compound	symmetry	system	method	density of states within about 0.4 eV of the Fermi level [states/eV per atom]	spin polarisation near the Fermi level [%]	net spin moment of the cell [μB]	largest spin moment on one atom [μB]
Fe4Co	P-3m1	Ni substituting for Fe (site 3 of 4), 12.5% Ni	rMS-RPBEl	1.035	-67.38	23.01	2.683